r²SCAN+SOC gives a neutral vacancy on the barium sublattice (V$_\text{Ba}$) (13-fold site) in Ba$_5$Bi$_2$P (P$\bar{1}$) (32-atom cell, from the pure elements) (remark: doubtful: it includes the strain energy of another functional's geometry) a defect formation energy of 0.47 eV.

PBEsol gives a neutral vacancy on the tellurium sublattice (V$_\text{Te}$) (site 1 of 5) in Pb$_5$Sn$_3$Te$_8$ (Cmmm) (32-atom cell, from the pure elements) a defect formation energy of 1.99 eV.

r2SCAN gives a neutral Cd vacancy (site 2 of 2) in PbCd2Hg2Se5 (P1) (30-atom cell, from the pure elements) (remark: doubtful: it includes the strain energy of another functional's geometry) a defect formation energy of 2.36 eV.

r²SCAN+D3(BJ) gives a neutral vacancy on the sulfur sublattice (V$_\text{S}$) (site 6 of 8) in Zr$_2$WMoS$_8$ (Pm) (24-atom cell, from the pure elements) a defect formation energy of 2.43 eV.

PET-MAD-S 1.6 (machine-learned potential) gives neutral aluminum on the copper site (Al$_\text{Cu}$) in TiCuAl (P$\bar{6}$m2) (36-atom cell, from the pure elements) a defect formation energy of -0.37 eV.

OFR2 gives neutral aluminum in an interstitial position (Al$_\text{i}$) in TaP (I4$_1$md) (36-atom cell, P-rich) (remark: doubtful: it includes the strain energy of another functional's geometry) a defect formation energy of 3.47 eV.

PBEsol predicts that a neutral native tellurium interstitial (Te$_\text{i}$) in HgZnSeTe (P3m1) (32-atom cell, from the pure elements) has a defect formation energy of 2.81 eV.

PET-OMAD-S (machine-learned potential) predicts that a neutral vacancy on the antimony sublattice (V$_\text{Sb}$) in Sn$_4$Sb$_2$TeSe (Fmm2) (32-atom cell, from the pure elements) has a defect formation energy of 0.77 eV.

PBEsol gives a neutral vacancy on the yttrium sublattice (V$_\text{Y}$) in YGa$_2$Sb (P4/mmm) (32-atom cell, from the pure elements) a defect formation energy of 2.62 eV.

PET-OMat-S (machine-learned potential) predicts that a neutral vacancy on the ruthenium sublattice (V$_\text{Ru}$) in pyrite-type RuSe$_2$ (24-atom cell, Se-rich) has a defect formation energy of 0.46 eV.

MS0 predicts that neutral sulfur on the bismuth site (S$_\text{Bi}$) in SrBiBS$_4$ (P$\bar{1}$) (28-atom cell, from the pure elements) (remark: doubtful: it includes the strain energy of another functional's geometry) has a defect formation energy of 1.80 eV.

PBEsol gives a neutral V vacancy (site 3 of 3) in V5Ga2C3 (R-3m) (40-atom cell, from the pure elements) a defect formation energy of 3.23 eV.

optPBE-vdW gives neutral hafnium on the platinum site (Hf$_\text{Pt}$) in HfPtPd$_2$ (P4/mmm) (32-atom cell, from the pure elements) (remark: doubtful: it includes the strain energy of another functional's geometry) a defect formation energy of 2.88 eV.

r2SCAN predicts that a neutral vacancy on the cesium sublattice (V$_\text{Cs}$) (next to 2 Br and 4 Cl) in Cs$_4$Cl$_3$Br (Pm$\bar{3}$m) (32-atom cell, from the pure elements) has a defect formation energy of 5.57 eV.

PET-MAD-S 1.6 (machine-learned potential) gives a neutral vacancy on the calcium sublattice (V$_\text{Ca}$) in CaPt$_3$P (Pm) (30-atom cell, from the pure elements) a defect formation energy of 4.06 eV.

LDA gives a neutral vacancy on the zinc sublattice (V$_\text{Zn}$) in CaZr$_2$Zn$_6$ (P6/mmm) (27-atom cell, from the pure elements) (remark: doubtful: it includes the strain energy of another functional's geometry) a defect formation energy of 1.87 eV.

mBEEF predicts that neutral aluminum on the titanium site (Al$_\text{Ti}$) (site 2 of 3) in Ti$_5$Al$_2$N$_3$ (R$\bar{3}$m) (40-atom cell, from the pure elements) (remark: doubtful: it includes the strain energy of another functional's geometry) has a defect formation energy of 1.91 eV.

r2SCAN gives neutral oxygen in an interstitial position (O$_\text{i}$) in Cu$_3$ZnTe$_4$ (P$\bar{4}$3m) (32-atom cell, from the pure elements) (remark: doubtful) a defect formation energy of -0.63 eV.

optPBE-vdW gives neutral palladium on the nickel site (Pd$_\text{Ni}$) in Pd$_{13}$Ni$_2$ (P$\bar{1}$) (30-atom cell, Ni-rich) (remark: doubtful: it includes the strain energy of another functional's geometry) a defect formation energy of 0.01 eV.

MACE-MPA-0+D3(BJ) (machine-learned potential) predicts that a neutral vacancy on the iodine sublattice (V$_\text{I}$) in a sheet of CdI$_2$ (36-atom cell, I-rich) has a defect formation energy of 2.09 eV.

r2SCAN predicts that a neutral Zn vacancy (site 1 of 2) in Cu2Zn3 (Fdd2) (30-atom cell, Zn-rich) (remark: doubtful) has a defect formation energy of 0.63 eV.

PBEsol gives a neutral vacancy on the tungsten sublattice (V$_\text{W}$) (site 2 of 2) in Nb$_3$W$_4$ (R3) (35-atom cell, Nb-rich) a defect formation energy of 4.16 eV.

r2SCAN predicts that a neutral vacancy on the oxygen sublattice (V$_\text{O}$) in Ba$_2$YHfO$_6$ (Fm$\bar{3}$m) (40-atom cell, from the pure elements) (remark: doubtful) has a defect formation energy of -0.15 eV.

r²SCAN+rVV10 predicts that neutral oxygen in an interstitial position (O$_\text{i}$) in Pb$_2$Cd$_2$SSe$_3$ (P1) (32-atom cell, from the pure elements) (remark: doubtful: it includes the strain energy of another functional's geometry) has a defect formation energy of -0.32 eV.

r²SCAN+rVV10 gives a neutral vacancy on the manganese sublattice (V$_\text{Mn}$) in YMnSi (Pnma) (24-atom cell, from the pure elements) (remark: doubtful: it includes the strain energy of another functional's geometry) a defect formation energy of 1.38 eV.

r2SCAN predicts that a neutral vacancy on the germanium sublattice (V$_\text{Ge}$) (next to 2 Si and 2 Sn) in SnSi$_3$CGe$_3$ (Pmm2) (32-atom cell, from the pure elements) has a defect formation energy of 0.51 eV.

r2SCAN gives a neutral Pd-on-Fe antisite (next to 2 Fe, 4 Ni, 4 Pd and 2 Pt) in Fe3PtPd2Ni2 (Cm) (32-atom cell, from the pure elements) (remark: doubtful: it includes the strain energy of another functional's geometry) a defect formation energy of 0.34 eV.

r²SCAN+SOC predicts that neutral hydrogen in an interstitial position (H$_\text{i}$) in CaYIr$_4$ (F$\bar{4}$3m) (24-atom cell, from the pure elements) (remark: doubtful: it includes the strain energy of another functional's geometry) has a defect formation energy of 0.26 eV.

r2SCAN gives a neutral vacancy on the carbon sublattice (V$_\text{C}$) (site 2 of 3) in HfZr$_5$C$_5$ (P$\bar{1}$) (33-atom cell, from the pure elements) a defect formation energy of 1.51 eV.

PBEsol predicts that a neutral vacancy on the oxygen sublattice (V$_\text{O}$) (site 1 of 8) in Na$_2$Te$_3$Mo$_3$O$_{16}$ (C2) (24-atom cell, from the pure elements) has a defect formation energy of 3.02 eV.

r2SCAN predicts that a neutral Cu vacancy in Pt3Cu2Al10 (C2/m) (45-atom cell, from the pure elements) (remark: doubtful) has a defect formation energy of 1.67 eV.

LDA gives neutral molybdenum on the hafnium site (Mo$_\text{Hf}$) in ScHfMo$_4$ (F$\bar{4}$3m) (24-atom cell, from the pure elements) (remark: doubtful: it includes the strain energy of another functional's geometry) a defect formation energy of 1.45 eV.